CaSc4Au5 in P4/mmm / r2SCAN / ħω_p (intraband, unscreened): 4.85 eV / minimum Drude plasma frequency over polarization directions: 3.50 eV / lowest plasmon energy ħω_pl: 11.74 eV / plasmonic FOM (−Re ε/Im ε) at 633 nm: 0.56 / solar absorptance αs (opaque): 39 % / visible transmittance T_vis at a film thickness of 10 nm: 56 %
SrPd2O4 in I4_1/a / r2SCAN / Bader volume averaged over Sr sites: 15.9 Å^3 / Bader volume averaged over Pd sites: 14.0 Å^3 / Bader volume averaged over O sites: 12.2 Å^3